First-principles data

We ran r2SCAN+rVV10 on double perovskite LiLa2ReO6 and found that its E_f is -2.9 eV per atom.

We ran r2SCAN on MnCo2Al4 [R-3m] and found that its mean E_vac for a set of vacancies is 1.67 eV.

When aluminum in an interstitial position (Al(i)) in Ru2Si3 [Pbcn] is calculated with the study of a defect (r2SCAN, against HSE06's band edges), the defect formation energy (DFE) with E_F at the center of the band gap, under defect-favoring growth conditions is 1.58 eV and the formation energy of the interstitial with the Fermi level at midgap, referenced to the pure element is 0.89 eV.

When AgBSe2 [I-42d] is calculated with r2SCAN, the E_f is -0.1 eV per atom.

When Ti3GeO8 [P2/m] is calculated with DD-r2SCANH with spin-orbit coupling, the bandgap difference (lowest direct − fundamental, DD-r2SCANH) is 0.00 eV.

We ran r2SCAN on the (11-20) surface of Sr6ScAl(BO3)6 [R-3] (remark: about 2.2 eV more on a face of like energy) and found that its semilocal EA is -1.09 eV and its ionization potential (semilocal DFT) is 4.29 eV.

When the (103) MgAu2 surface [I4/mmm] is calculated with r2SCAN, the work function Φ is 4.4 eV.

When MgC2 [P4_2/mnm] is calculated with r2SCAN+rVV10, the elongation of the Wulff polyhedron is 1, the flatness of the Wulff construction is 1.58, the Wulff area fraction of the main facet family is 49 %, the weighted surface energy γ̄ (Wulff shape) is 0.754 J/m2, the nanoparticle formation energy (size 5 nm) is 0.398 eV per atom and the Wulff shape sphericity Ψ is 0.84.

We ran r2SCAN+U+rVV10 on double perovskite Ca2NiWO6 and found that its E_f is -2.6 eV per atom.

When the (0001) Tl6SnBr8 surface [R-3] is calculated with r2SCAN+rVV10, the surface energy γ is 0.1 J/m2.

We ran a search for surface states (r2SCAN+rVV10) on Cd2SeS [Pna2_1] (remark: may differ on a face or cut of like energy) and found that its computed total in-gap energy width of surface states is 0.00 eV, its computed energy by which filled surface states extend into the bandgap is 0.00 eV and its computed band gap narrowing due to unoccupied surface states is 0.00 eV.

We ran r2SCAN+rVV10 on the (10-11) Sc2Co3Al surface [R-3m] and found that its work function Φ is 2.8 eV.

We ran r2SCAN on V6GaSn [Pm-3] and found that its E_f is -0.2 eV per atom.

We ran r2SCAN+rVV10 on MgRuSn2 [Cmcm] and found that its density is 7.69 g/cm³, its ΔE vs. competing phases is 12 meV atom⁻¹, its cohesion energy is 4.04 eV per atom and its density of states at the Fermi level is 0.23 per eV per atom.

We ran r2SCAN on HfTi2N [C2/m] and found that its density is 7.93 g/cm³, its ΔE vs. competing phases is 80 meV atom⁻¹, its cohesion energy is 6.17 eV per atom and its density of states at the Fermi level is 0.53 per eV per atom.

When PrGeSi [Imma] is calculated with r2SCAN (remark: 4f moments left out), the total magnetic moment per atom is 0.0 μB per atom.

When PaSc3 [P-6m2] is calculated with r2SCAN, the atomic volume is 24 Å3/atom.

We ran a search for surface states (r2SCAN) on Sr4In6O13 [Iba2] (remark: may differ on a face or cut of like energy) and found that its semilocal-DFT surface bandgap is 0.98 eV.

We ran RPBE on the (131) Hf4PdCu surface [Cmmm] and found that its E_ad of H using RPBE is -1.02 eV.

We ran r2SCAN+rVV10 on the (111) CaBi2 surface [Cmcm] (remark: perhaps lowered by a distortion) and found that its surface energy γ is 0.6 J/m2.

We ran DD-r2SCANH with spin-orbit coupling on Na2SnSe3 [P21/c] and found that its bandgap difference (lowest direct − fundamental, DD-r2SCANH) is 0.00 eV.

We ran r2SCAN on Nb4N5 [I4/m] and found that its bulk modulus B is 290 GPa.

When Sc2Ni2Si [Immm] is calculated with r2SCAN, the atomic volume is 15 Å3/atom.

When the (111) L12 Ag3In surface is calculated with r2SCAN, the hydrogen adsorption energy calculated with the r²SCAN functional is 0.09 eV, the DFT-r2SCAN OOH adsorption energy is 3.726 eV and the r2SCAN adsorption energy of H relative to that of OOH is -3.64 eV.